triclinic Cs2O2Pb (P-1)
functional: r2SCAN+rVV10
volume: 27.8 Å³/atom

FeNi5P (P4/mmm)
functional: PBEsol+DMFT at 600 K with a fixed double counting
share of the density of states projected onto magnetic ions at the poorer gap edge in dynamical mean-field theory (0 if there is no gap or a wide band sets it): 0.00 %

tetragonal BaO3 (P-421m)
functional: HSE06
computed E_gap: 4.26 eV

tetragonal Br4TeTl2 (I4/mmm)
functional: r2SCAN+rVV10
binding energy E_B of the indirect exciton screened by both electronic and ionic polarisation: 0.1352 eV
ground-state exciton binding energy including lattice screening: 0.1352 eV
radius a_X of the lowest-lying exciton (lattice polarisation included): 6.9 angstrom
relative decrease in exciton binding energy from phonon screening (lowest exciton, direct or indirect): 40 %
90th-percentile phonon energy weighted by contribution to ionic screening: 23 meV

tetragonal Au2Sc2Sn (P4/mbm)
functional: r2SCAN
formation energy from the elements: -0.81 eV per atom

tetragonal Cd2Hg2Te5Zn (I-4m2)
functional: r2SCAN+rVV10
bulk modulus: 45 GPa

monoclinic CsLiO4Zn3 (Cm)
functional: AFQMC on the volume (with the RPA's size correction)
B_0 (AFQMC): 90.4 GPa
volume from auxiliary-field quantum Monte Carlo: 13.22 Å³/atom
AFQMC volume correction: 0.5 %

tetragonal Ga4Sr (I4/mmm)
functional: r2SCAN
formation energy from the elements: -0.48 eV per atom

ZrSnF6 (P2/c)
functional: r2SCAN+rVV10
bulk modulus: 50 GPa

Tm2NiSn6 (Cmmm), (130) surface, no spin
functional: r2SCAN+rVV10
electron work function: 4.42 eV

monoclinic RbS8Sc5 (C2/m)
functional: r2SCAN
bulk modulus: 50 GPa

monoclinic O8Pb2Ti3 (C2/m)
functional: r2SCAN+U
volume: 14.0 Å³/atom

orthorhombic CaO4Ti2 (Cmcm)
functional: PBEsol
bulk modulus: 198 GPa

orthorhombic CuSiTi (Pnma), (210) face
functional: r2SCAN
electron work function: 4.58 eV

triclinic AgCaF5 (P-1), (011) face
functional: r2SCAN
surface energy γ: 0.26 J/m2

hexagonal MnNi2Te3 (P63/mmc)
functional: r2SCAN
bulk modulus: 62 GPa